DFT results

With r2SCAN+rVV10, we obtain for the etch step (*Si)(*SiH)SiCl2 + Cl2(g) → (*SiH)SiCl3 + *SiCl (Cl2 breaking the Si-Si back bond; once the site has reacted with 1 HCl) on Si(110) with a single hydrogen atom chemisorbed on each first-layer silicon atom (1.25 nm² cell) a Si-Cl distance at the transition state (a bond that the reaction forms, shorter of two) of 3.64 Å, a Si-Cl distance at the transition state (a bond that the reaction forms, longer of two) of 4.38 Å, a TS bond distance of the Cl–Cl bond cleaved in the reaction of 2.02 Å and a TS bond distance of the Si–Si bond cleaved in the reaction of 2.69 Å.
Calculations on an O atom (bonded to 3 Ga at 1.85 to 1.92 Å) in a-InGaZnO4 (cooling rate 270 K/ps) (defect-free, quenched sample 2) with LAK on r2SCAN geometries (remark: such values missed their lab check; a learned potential made the glass) yield a ¹⁷O NMR quadrupolar coupling parameter C_Q of 5.33 MHz.
Calculations on atomic H adsorbed on Ru(0001) precovered with 1.9 acac per nm² (1.59 nm² cell, acac: acetylacetonate) with r2SCAN+rVV10//rev-vdW-DF2 (remark: the same calculation in rev-vdW-DF2 missed its lab check on clean surfaces) yield a formation energy relative to H2(g) of -0.66 eV.
With r2SCAN + T-matrix and Boltzmann transport, we obtain for Fe at an interstitial site (Fe_{i}) in cubic indium oxide (charge +2, 4 unpaired electrons, no free-carrier scattering, 1e20 defects/cm³) (remark: this method missed its lab check on dopants that give free carriers; the defect's scattering is probably a little low; leaves out scattering by the defect's spin or reorientation; may not be converged in the phonon mesh; rough, as an atom is too loosely held to be harmonic) a κ_lat at room temperature with defect-induced IFC changes alone (defect mass set to zero) of 8.16 W/m-K.
With r2SCAN on HSE06 geometries, we obtain for Si on the Hf site (Si_{Hf}) in hafnon (hafnium silicate) (charge +1, spin 1/2, about C1 symmetry, nucleus: Hf with 8 O at 2.06 to 2.52 Å, 2.15 Å from the atom with the most spin) (remark: a lower, rearranged state exists; the isotropic part lacks core polarization) an isotropic component of the ¹⁷⁷Hf hyperfine tensor of -14.5 MHz and an axial part (A∥ − A_iso)/2 of the ¹⁷⁷Hf hyperfine tensor of 0.24 MHz.
Calculations on an In atom (with a share of the trapped electrons; neighbours O at 2.06, 2.13, 2.25 and 2.27 Å; nearest metal Zn at 3.18 Å; 1.96 Å from the defect) at an O vacancy holding one H (charge -1; as H on metal; the missing O was bonded to 1 In, 1 Ga and 1 Zn; nearest metals In at 1.7 Å, In at 2.0 Å, In at 2.3 Å, Zn at 2.3 Å and Zn at 3.7 Å) in amorphous mixed oxide of indium, gallium and zinc in the atomic proportions 5:1:6 with r2SCAN (remark: such values missed their lab check, which had only other elements; a learned potential made the glass; the structure isn't a minimum in HSE06; metals trap two of the electrons, and in HSE06 such forms are almost never as stable as charge +1) yield an indium-115 quadrupolar coupling C_Q of 245 MHz and a η (EFG) of 0.55.
With rev-vdW-DF2, we obtain for the reaction SiN(C(CH3)(NCH3))(CH3)* → Me-amd* + Si* on Si-terminated IrSi(011) (axes b < a < c) (Me-amd: N,N'-dimethylacetamidinate) a length of the breaking N-Si bond in the transition state of 2.29 Å, an imaginary frequency of the transition state (magnitude, rigid slab) of 86 cm-1, a net Bader charge on the adsorbate in the activated complex of 0.06 e and a zero-point energy contribution to the forward activation barrier of -0.06 eV.
Calculations on Al in place of one Si atom 0.5 Å below the Si-terminated tetragonal WSi2(112) surface with r2SCAN+rVV10 on rescaled rev-vdW-DF2 geometries (remark: the same calculation in rev-vdW-DF2 missed its lab check on pure metals) yield a formation energy of substitutional Al on the Si site (referenced to the elemental solids) of -0.06 eV and an energy of the impurity at this site relative to the same kind of site 4.4 Å deep (negative means more stable here) of -0.17 eV.
Calculations on solid W(C5H4tBu)2H2 (molecular crystal, space group P-1, 2 formula units per primitive cell, hypothetical packing copied from the Mo analogue) with rev-vdW-DF2 yield a mean r(W–C) of 2.300 Å, a nearest H–H distance between neighbouring molecules of 2.05 Å, a min. intermol. C-H dist. of 2.78 Å, a nearest C–C distance between neighbouring molecules of 3.47 Å and a min. intermol. W-C dist. of 4.25 Å.
With r2SCAN+rVV10, we obtain for the band of the bend of OH bonded to Hf (mixed with the torsion of OH bonded to Si; Hf-O stretch of OH bonded to Hf; one mode per cell) at the reacting site after the step Hf-O-H* + ZrCl4 → Hf-O-ZrCl3* + HCl (earlier: HfCl4 binds at O-H and loses Cl as HCl, then H2O replaces the grafted group's Cl with OH, releasing HCl (three times)) on Q³ α-cristobalite SiO2(101) surface (4.9 SiOH nm⁻²) (1.6 nm² cell) (remark: such values missed their lab check in r2SCAN+rVV10; the product may have lower forms) a harmonic vibrational wavenumber ν̃ of 468 cm-1 and a harmonic freq. (deuterated, H → D) of 361 cm-1.
Calculations on the process [GaF2(OH)(H2O)3](aq) → [GaF2(OH)(H2O)2](aq) (octahedral singlet to trigonal bipyramidal singlet) (balanced by liquid water) with r2SCAN-D4/SMD//B3LYP-D4 with no outer waters (remark: not checked against measurements) yield a standard Gibbs energy change at 25 °C of -5.5 kJ mol⁻¹.
With r2SCAN ΔSCF on r2SCAN+rVV10 geometries, we obtain for a C atom (in C6H17HfN2O; bonded to 2 H, N and C; one of 2 alike) of the adsorbed product of the step O-Hf(NEtMe)3* + H2O → O-Hf(NEtMe)2(OH)* + HNEtMe (earlier: Hf(NEtMe)4 binds at O-H and loses NEtMe as HNEtMe) on hydroxylated monoclinic HfO2(-111) surface (2.3 terminal OH/nm², 2.3 bridging OH/nm²) (coverage 0.76 per nm²) (remark: not checked against measurements; the product may have lower forms) a carbon 1s core-electron binding energy shift (ΔCEBE) from C bonded to 2 H, N and C in gaseous tetrakis(ethylmethylamino)hafnium of -0.07 eV, an initial-state part of the C 1s shift (relative to C bonded to 2 H, N and C in gaseous Hf(NEtMe)4) of 0.65 eV and a final-state (screening) part of the C 1s shift (relative to C bonded to 2 H, N and C in gaseous Hf(NEtMe)4) of -0.72 eV.